Calculated properties

## (012)-oriented monoclinic Co₃MnB₄ surface [Pm, monoclinic]
DFT-r2SCAN results
surface energy γ: 2.04 J/m2

## double perovskite InBa₂SbO₆
r²SCANh results
static dielectric constant κ: 17.4
lab value: InBa2SbO6 (tetragonal): static permittivity 15.2 (at 1 MHz)

## tetragonal SnNi₂Er₂ [P4/mbm, tetragonal]
DFT-PBEsol results
ħω_p (minimum over directions): 3.59 eV
free-carrier plasma frequency along the direction where it is highest: 5.18 eV
root mean square Fermi velocity: 4.61 10⁵ m/s
ρλ figure of merit: 13.9 10⁻¹⁶ Ω m²
product of bulk resistivity and mean free path along the most favourable axis: 9.8 10⁻¹⁶ Ω m²
ρ_0λ along the worst transport axis: 17.5 10⁻¹⁶ Ω m²

## (0001)-oriented hexagonal Ga₂Ni₃Zr surface [P6₃/mmc, hexagonal]
DFT-r2SCAN results
workfunction: 4.41 eV

## orthorhombic AlGa₂N₃ [Imm2, orthorhombic]
DFT-r2SCAN results
heat of formation: -0.97 eV/atom

## monoclinic V₂In₂O₇ [C2/m, monoclinic]
DFT-r2SCAN results
shear modulus: 50 GPa
Young's modulus E: 134 GPa

## hexagonal Ni₂SbTe [P6̄m2, hexagonal]
r²SCAN+rVV10 results
heat of formation: -0.20 eV/atom

## Sc2OsPd [Fm-3m]
r²SCAN with spin-orbit coupling results
E_inv (r2SCAN, negative for inverted bands): -0.14 eV

## rhombohedral AlAsO₃ [R3̄, rhombohedral]
r²SCAN+D4 results
theoretical bandgap: 4.30 eV

## monoclinic TiPb₃O₅ [P2₁, monoclinic]
DFT-r2SCAN results
theoretical bandgap: 3.03 eV

## cubic Cu₇Pt [Fm3̄m, cubic]
DFT-r2SCAN results
mean atomic volume: 12.0 Å3/atom

## hexagonal AlTi₄C₃ [P6₃/mmc, hexagonal]
r²SCAN, from the Fermi surface results
average unscreened plasma frequency: 3.02 eV

## orthorhombic PbLi₄O₄ [Cmcm, orthorhombic]
DFT-r2SCAN results
B_0: 73 GPa

## (0001)-oriented hexagonal Zn₂CuSr₂P₃ surface [P6₃/mmc, hexagonal]
DFT-r2SCAN results
valence band maximum below the vacuum level: 4.01 eV

## tetragonal Li₃BN₂ [P4₂/mnm, tetragonal]
DFT-r2SCAN results
theoretical bandgap: 4.02 eV

## monoclinic AlCa₂SrN₃ [P2₁/c, monoclinic]
r²SCAN, of the electrons alone, at long wavelengths results
double refraction: 0.040
refractive index n: 2.319

## tetragonal MgLa₂N₂ [I4/mmm, tetragonal]
r²SCAN, from the optical spectrum results
Drude plasma frequency: 3.22 eV

## SnSi [F-43m]
DFT-r2SCAN results
heat of formation: 0.15 eV/atom

## monoclinic Bi₂Sr₂O₂S₃ [C2/m, monoclinic]
r²SCAN+rVV10 results
crystallographic density D_x: 5.94 g cm⁻³
E_coh: 4.41 eV/atom

## rhombohedral Ni₄BaO₈ [R3̄m, rhombohedral]
r²SCAN+U results
crystallographic density D_x: 4.68 g cm⁻³
decomposition energy (negative if stable): 48 meV/atom

## Hf3SnO8 [P2]
PBE0 results
total magnetic moment per atom: 0.00 μ_B/atom

## CaWO4 [I41/a], (101) surface
DFT-r2SCAN results
surface energy γ: 0.70 J/m2

## monoclinic WNa₃N₃ [Cc, monoclinic]
DFT-r2SCAN results
static dielectric constant κ: 9.4

## hexagonal SnPdLu [P6̄2m, hexagonal]
DFT-r2SCAN results
total magnetic moment per atom: 0.00 μ_B/atom